Task: estimate the DFT (r2SCAN) result for the (110) surface of Sc3Ru2Pt (space group P4/mmm) (9.1 Å film).
Answer: workfunction 4.07 eV

Task: estimate the hybrid DFT (HSE06) result for Mg4CdZn3O8 (space group P3m1).
Answer: calculated largest energy gap near the Fermi level 2.260 eV and calculated occupied-unoccupied gap 2.260 eV

Task: estimate the DFT (PBEsol) result for the (11-20) surface of Ti3WRu4 (space group R-3m) (8.6 Å film).
Answer: E_surf 2.53 J/m^2

Q: What does hybrid DFT (HSE06) give for Sn_In in SrAu2In (space group R-3m) (1-in-8 replacement)?
A: The ΔE_sub is 0.15 eV.

Q: What does DFT (PBEsol) give for the (100) Ni2PtF8 surface (space group C2/m) (thickness t = 9.2 Å) (remark: not the ground state)?
A: The E_surf is 0.51 J/m^2.

Q: What does MACE-MPA-0 (machine-learned potential) give for LaC8 (space group P6/mmm)?
A: The enthalpy of formation is -0.18 eV/atom.

Task: estimate the vdW-DF-cx result for I substituting for Se (next to 3 Hf) in Hf2ZrS4Se2 (space group P3m1) (1 in 8) (remark: doubtful).
Answer: total spin magnetic moment of the cell 0.005 μB and largest single-site spin moment (m_max) 0.001 μB

Q: What does DFT (r2SCAN) give for the (110) ZrRuCoGa surface (space group F-43m) (thickness t = 10.8 Å)?
A: The average nearest-neighbor distance is 2.586 Å, the slab thickness d between the centres of the outermost atoms is 8.827 Å and the smallest interatomic separation is 2.471 Å.